Calculated properties

Task: estimate the r2SCAN+rVV10 result for HfI4 adsorbed on the clean C54 TiSi2(001) surface (adsorbed as the whole molecule, 0.64 per square nanometre) (remark: the thin slab distorts; the surface is metastable, as it has a lower form).
Answer: deformation energy of the surface 0.44 eV, deformation energy of the adsorbate 3.20 eV, interaction energy of the deformed adsorbate and surface -8.49 eV, nonlocal dispersion term of the adsorption energy -0.90 eV, zero-point energy change on adsorption 0.01 eV and highest harmonic wavenumber of the adsorbate 169 cm-1

Q: What does r2SCAN-D4//ωB97X-D3(BJ) give for the gas-phase dissociative ionization e⁻ + AlH(OMe) → AlH + OCH3⁺ (rearranged) + 2 e⁻ (remark: not checked against measurements)?
A: The thermochemical threshold energy at 0 K is 11.00 eV.

Q: What does r2SCAN give for wurtzite GaN with 12.5% Ca and 12.5% Ti on the cation sublattice (no applied stress, one SQS realization with cell contents Ga36Ca6Ti6N48, uniformly poled (one domain)) (remark: not checked against measurements)?
A: The piezoelectric constant e33 is 1.07 C/m², the piezoelectric constant e31 is -0.34 C/m², the piezoelectric constant e15 is -0.24 C/m² and the piezoelectric constant e31,f of a clamped film is -0.76 C/m².

Q: What does transition-state theory on optB88-vdW//r2SCAN+rVV10 give for the reaction WF6 → WF5* + F* at a full inhibitor layer of bis(dimethylamino)dimethylsilane (bound by SiMe2(NMe2)2 + H* → SiC4H12N* + C2H7N; 2.1 per nm²) on a-SiO2 with a surface OH coverage of 4.1 per nm² (1.45 nm² slab cell, gas phase at 10 Pa) (remark: not checked against measurements; an unconfirmed saddle; one patch of a glass that a learned potential made; the slab has a lower form; with estimated vibrations)?
A: The log10 of the rate constant of the reaction from the adsorbed state in s⁻¹ (400 °C) is -1.1.

Q: What does rev-vdW-DF2 give for CH3CH2CH2C(ads) → CH3CH2CHC(ads) + H(ads) on Si-terminated Mo3Si(110)?
A: The C-H distance in the transition state (breaking bond) is 1.66 Å, the magnitude of the transition state's imaginary frequency (rigid slab) is 770 cm-1, the net Bader charge on the adsorbate in the transition state is -1.33 e and the zero-point correction to the forward barrier is -0.13 eV.

Task: estimate the LAK on r2SCAN geometries result for an O atom (neighbours Ga at 1.90 Å (which has 3 O), Ga at 1.90 Å (4 O), In at 2.18 Å (5 O), In at 2.53 Å (6 O); 3.23 Å from the defect) at an O vacancy holding one H (charge 0; as H on metal; the missing O was bonded to 1 Ga and 3 Zn; nearest metals Zn at 1.7 Å, Ga at 1.8 Å, Zn at 2.0 Å, In at 3.2 Å and Ga at 3.5 Å) in In-Ga-Zn oxide (amorphous, 3:2:1 metal atomic ratio) (remark: not checked against measurements; a learned potential made the glass; this form is never the stable one in HSE06).
Answer: isotropic ¹⁷O hyperfine coupling -38.8 MHz, principal ¹⁷O hyperfine value (smallest in size) -26.6 MHz, principal ¹⁷O hyperfine value (middle in size) -26.8 MHz and principal ¹⁷O hyperfine value (largest in size) -63.0 MHz

Q: What does rev-vdW-DF2 give for the cyclo-C(CCH)CCHCHCH adsorption structure on Rh(211)?
A: The shortest bond from adsorbate C to surface Rh is 1.98 Å and the longest C-C bond length within the adsorbate is 1.47 Å.

Q: What does r2SCAN-D4//ωB97X-D3(BJ) give for the gas-phase ligand exchange MoOCl4 + SiH2I2 → MoOCl3I + SiH2ClI (remark: not checked against measurements)?
A: The reaction enthalpy at 298 K is -11.6 kJ/mol.